Computed values

Calculations on Ga substituting for Si at the (111) coherent twin boundary in Si (Fd-3m, No. 227) (defect charge -1, its bulk site taken as zero) with HSE06 on r2SCAN geometries (VASP) (remark: not checked against measurements) yield a segregation energy in a hexagonally stacked layer 1.2 Å from the fault centre of -0.026 eV and a segregation energy in a cubic-stacked layer 2.0 Å from the fault centre of -0.003 eV. Calculations on the gas-phase ion-pair formation e⁻ + TaMeCl4 → TaCl4⁺ + CH3⁻ + e⁻ with B2GP-PLYP-D3(BJ)//ωB97X-D3(BJ) (remark: not checked against measurements) yield a thermodynamic energy threshold E_thr at 0 K of 9.46 eV. Calculations on the band of the antisymmetric N-H stretch of NH2 bonded to Mo (one mode per cell) at the reacting site after the step N-MoCl4* + NH3 → N-MoCl3(NH2)* + HCl (earlier: MoCl5 binds at N-H and loses Cl as HCl; one surface proton had also moved) on β-Si3N4(0001) with surface densities of 6.0 nm⁻² for NH2 and 6.0 nm⁻² for NH (supercell cross-section 1.5 nm²) with rev-vdW-DF2 (remark: not checked against measurements; the product may have lower forms) yield a surface-normal component of the infrared intensity per cell of 0.0 km/mol. With r2SCAN-D4//ωB97X-D3(BJ), we obtain for dissociative electron attachment to gas-phase AlH2 yielding AlH⁻ + H (remark: not checked against measurements) a thermodynamic energy threshold E_thr at 0 K of 1.89 eV. With B2GP-PLYP-D3(BJ)//ωB97X-D3(BJ), we obtain for the gas-phase dissociative ionization e⁻ + MoO2(Me-amd)2 → MoO(Me-amd)2⁺ + O + 2 e⁻ (Me-amd: N,N'-dimethylacetamidinato) (remark: not checked against measurements) a thermodynamic energy threshold E_thr at 0 K of 10.92 eV. With LAK on r2SCAN geometries, we obtain for an O atom (bonded to 2 In and 1 Zn; 3.13 Å from the defect) at interstitial H (charge -1; as H on metal; nearest metals Zn at 1.8 Å, In at 1.9 Å, Zn at 2.5 Å, Ga at 2.8 Å and In at 3.1 Å) in low-density a-InGaZnO4 model with ρ = 5.53 g·cm⁻³ (remark: such values missed their lab check; a learned potential made the glass; usually not the lowest form at this charge) a ¹⁷O quadrupole coupling C_Q (eQV_zz/h) of 4.38 MHz. Calculations on MoO2Br2 adsorbed on a full inhibitor layer of bis(dimethylamino)dimethylsilane (bound by SiMe2(NMe2)2 + H* → SiC4H12N* + C2H7N; 2.1 per nm²) on amorphous SiO2 surface with an OH density of 4.1 nm⁻² (1.45 nm² periodic slab, gas held at 10 Pa) with transition-state theory on rev-vdW-DF2//r2SCAN+rVV10 (remark: not checked against measurements; one patch of a glass that a learned potential made; the slab has a lower form; with estimated vibrations) yield a log10 θ_mol,eq (fractional, non-reactive) at 400 °C of -8.9. With scalar-relativistic ωB97M-V, we obtain for the phosphorus–vanadium neutral-atom pair in isolation (classical trajectories on the repulsive branch of the lowest potential curve found, at the stated c.m. energy) (remark: not checked against measurements) a diffusion cross section at 100 eV of 3.09 Å², a diffusion cross section at 300 eV of 1.86 Å², a diffusion cross section at 1000 eV of 0.857 Å² and a diffusion cross section at 3000 eV of 0.382 Å². Calculations on gaseous SbF4 (name: antimony tetrafluoride) with binary-encounter-Bethe (BEB) theory on Hartree-Fock orbitals with an ωB97M-V threshold (remark: not checked against measurements) yield a maximum total ionisation cross section by electron impact of 6.65 Å² and an electron impact energy at maximum σ_ion of 116 eV. Calculations on F on O's site next to a vacancy of O in monoclinic HfO2 (P21/c) (charge -1, on the O site with 4 Hf at 2.14 to 2.25 Å and the O site with 3 Hf at 2.04 to 2.14 Å, atom: F with 3 Hf at 2.11 to 2.25 Å and 4 O at 2.52 to 2.73 Å, part of the defect) with r2SCAN ΔSCF (remark: such values missed their lab check, which had only other elements) yield a F 1s core-level binding energy shift relative to substitutional F on the O site in charge state +1 of -0.77 eV, a F 1s initial-state CLS vs. F_O (q = +1) of -0.62 eV and a final-state component of the F 1s CLS (vs. F_O with q = +1) of -0.15 eV. With rev-vdW-DF2, we obtain for Mo((CH3)3CN)2(N(CH3)2)2 adsorbed on Mo(110) a minimum Mo-Mo bond length between adsorbate and surface of 2.67 Å, a smallest bond length between N of the adsorbate and Mo of the surface of 1.98 Å, an intramolecular C–C bond length of the adsorbed species of 1.54 Å, a longest Mo-N bond length in the adsorbate of 2.19 Å and a longest C-N bond length in the adsorbate of 1.49 Å. With r2SCAN + T-matrix and Boltzmann transport, we obtain for interstitial H in α-Al2O3 (R-3c) (charge -1, no free-carrier scattering, 1e20 defects/cm³, averaged over directions) (remark: this method missed its lab check on dopants that give free carriers; the defect's scattering is probably a little low) a κ_lat at 300 K with defect-induced IFC changes alone (defect mass set to zero) of 33.9 W/m·K. Calculations on an O vacancy whose neighbors include 2 N in place of 2 O, near the interface of a-Al2O3 on a-InGaZn4O7 (0.1 Å deep in a-Al2O3, measured from interface 1) with TASK (remark: one site in one model; the defect moves or rebonds away from this site; includes a wider rearrangement of the stack; the same calculation in HSE06 missed its lab check) yield a thermodynamic charge-state transition energy (+4/+3) measured from the valence band top of amorphous InGaZn4O7 of 0.61 eV and a thermodynamic charge-state transition energy (+3/0) measured from the valence band top of amorphous InGaZn4O7 of 0.88 eV. With HSE06 on r2SCAN geometries, we obtain for a Zn atom (bonded to 5 O at 2.03 to 2.15 Å) in amorphous phase of In-Ga-Zn-O with 3:1:1 cation stoichiometry (melt-quench model no. 1, without defects) (remark: such values missed their lab check; a learned potential made the glass) a ⁶⁷Zn NMR quadrupolar coupling parameter C_Q of 18.3 MHz. With r²SCAN, we obtain for a suspended (111)-oriented film, 0.48 nm in thickness, of Nb (Im-3m, No. 229) (number of atomic layers: 5, T: 300 K, transport axis: [10-1]) (remark: not checked against measurements) a ballistic conductance per unit width for a Fermi level shift of -0.2 eV of 4.02 G₀/nm, a ballistic conductance per unit width for a Fermi level shift of -0.1 eV of 3.69 G₀/nm, a ballistic conductance per unit width for a Fermi level shift of +0.1 eV of 3.98 G₀/nm and a ballistic conductance per unit width for a Fermi level shift of +0.2 eV of 4.41 G₀/nm. Calculations on the reaction HfCl4 → HfCl3* + Cl* at a full inhibitor layer of butyltrihydroxysilane (bound by Si(nBu)(OH)3 → SiC4H11O3* + ½ H2; 5.4 per nm²) on W(110) (clean surface) (simulation cell cross-section 1.48 nm²) with optB88-vdW//r2SCAN+rVV10 (remark: not checked against measurements; the inhibitors move aside, over an unknown barrier; the top may be a constrained point on the way into the layer) yield a transition-state energy relative to the separated reactants of 2.92 eV and a ΔE‡ shift of the TS level by the inhibitor (inhibited − uninhibited, best site on each) of 5.36 eV. With ωB97M-V with measured sublimation enthalpies and rev-vdW-DF2's formation energy of the solid, we obtain for the reaction Ni(PF3)4(g) + SiH3CH3(g) → NiSi(s) + 4 PF3(g) + H2(g) + CH4(g) (remark: this method missed its lab check) a reaction enthalpy ΔH at T = 298 K of -0.34 eV. Calculations on tricarbonyl(trimethylenemethane)ruthenium adsorbed on a full inhibitor layer of 3-hexyne (bound by hexyne + H* → C6H11*; 3.0 per nm²) on hydroxylated monoclinic ZrO2(-111), with 4.5 bridging OH per nm² (1.33 nm² cell, gas at 10 Pa) with transition-state theory on HSE06-D3(BJ)//r2SCAN+rVV10 (remark: not checked against measurements; with estimated vibrations) yield a log10 θ_mol,eq (fractional, non-reactive) at 250 °C of -10.3. With r²SCAN, we obtain for C on N's site next to a vacancy of B in BN (F-43m) (charge -2, atom: N with 3 B at 1.47 to 1.49 Å, 1.7 Å from the defect) a N Bader charge q (ground state) of -2.15 e and a change in N Bader charge relative to the perfect crystal of 0.04 e. With r²SCAN, we obtain for Mo-doped m-HfO2 (space group P21/c), 6.25% Mo and 3.12% charge-compensating vacancies on the cation sites (unstressed, disorder represented by a single Hf29Mo2O64 quasirandom cell) a mean static relative permittivity at constant strain of 18.8, a lowest principal static κ at fixed strain of 16.3, a middle eigenvalue of the static dielectric tensor at fixed strain of 19.7 and a largest principal static dielectric constant at fixed strain of 20.4. Calculations on interstitial oxygen in amorphous indium gallium zinc oxide (In:Ga:Zn = 3:1:2) (charge 0, as a peroxide ion, with O bonded to Zn at 2.02 Å, and O bonded to Zn at 1.93 Å, Ga at 1.98 Å, In at 2.39 Å) with r²SCAN (remark: a learned potential made the glass) yield an internuclear separation of the bonded O–O pair of 1.491 Å, a highest harmonic LVM wavenumber of the defect in a rigid host of 836 cm-1 and a mean atoms-in-molecules (AIM) charge of that oxygen of -0.72 e. Calculations on a Se atom occupying a S lattice site in 3R-MoS2 (at the 3a Wyckoff position with 3 Mo nearest neighbours, average distance 2.40 Å) with HSE yield an only thermodynamically stable charge state of 0.00 e. Calculations on gaseous CoI3 (name: cobalt triiodide) with ωB97M-V//ωB97X-D3(BJ) yield a Co 3d character of the excess-electron orbital in the relaxed anion of 88 %, an I 5p character of the excess-electron orbital in the relaxed anion of 12 % and an rms radius of the added electron's orbital at the anion equilibrium geometry of 1.2 Å. Calculations on the rock-salt TaC(001) / fcc Ir(111) junction (listed from the bottom up, matched at 10:15 surface cells, strained by up to 1.9%, each crystal's close-packed rows turned from the last one's by 4°) with RPBE (remark: the same calculation in r2SCAN missed its lab check; an idealized interface) yield a W_adh for TaC (bottom)/Ir (top) of 2.29 J/m2.